## Bi₂ScGaO₆ (P2₁/c)
r2SCAN results
bulk modulus B: 176 GPa

## C2H4N4S (P21/c)
r2SCAN+rVV10 results
bulk modulus B: 18 GPa

## Pd2Ag3Au6 (C2/m)
r2SCAN results
bulk modulus B: 143 GPa

## ScNi₄Zn₂ (I4/mmm)
r2SCAN results
bulk modulus B: 154 GPa

## CaZr₂Ir₃ (P4/mmm)
r2SCAN results
bulk modulus B: 132 GPa

## Ti₅TaFe₆ (Cmmm)
r2SCAN results
bulk modulus B: 139 GPa

## La5Co4 (C2/m)
r2SCAN results
bulk modulus B: 31 GPa

## Hf₄Co₃Ir (R3̄m)
r2SCAN results
bulk modulus B: 169 GPa